Q: What does PET-MAD-S 1.6 (machine-learned potential) give for a Nb_Sc center in scandium carbide Sc4C3 (space group I-43d) (substituted fraction x = 1/16)?
A: The ΔE_sub is 0.1 eV.

Q: What does r2SCAN meta-GGA give for As substituting for Ge (next to 3 Ge and 1 Sn) in Sn7Ge4Si3 (space group Cm) (1 in 12)?
A: The ΔE_sub is 0.3 eV.

Task: estimate the HSE06 hybrid DFT result for a Ga_Al center (next to 11 Al and 1 Ni) in Ni-Al compound NiAl8 (space group I4/mmm) (substituted fraction x = 1/24).
Answer: ΔE_sub 0.1 eV

Q: What does r2SCAN+D3(BJ) give for a P_C center in magnesium titanium carbide MgTi2C (space group R3m) (substituted fraction x = 1/7)?
A: The ΔE_sub is 0.5 eV.

Task: estimate the DFT (PBEsol) result for an In_Si center in lanthanum zinc silicide LaZnSi (space group P63/mmc) (substituted fraction x = 1/12).
Answer: ΔE_sub 1.0 eV

Task: estimate the r2SCAN meta-GGA result for a Bi_Sb center in CuSbF6 (copper(I) hexafluoroantimonate) (space group Fm-3m) (substituted fraction x = 1/4) (remark: doubtful: the cells may differ in a second way, such as a distortion that only some of them made, so their differences needn't come from the stated change).
Answer: ΔE_sub -1.4 eV

Q: What does OFR2 give for a Ti_Hf center (site 1 of 2) in Hf4C2AsTe (space group P-6m2) (substituted fraction x = 1/16) (remark: doubtful: it includes the strain energy of another functional's geometry)?
A: The ΔE_sub is 0.3 eV.

Task: estimate the MACE-MPA-0 (machine-learned potential) result for Al substituting for Hg in Cd3HgS3Se (space group R3m) (1 in 4).
Answer: ΔE_sub -1.6 eV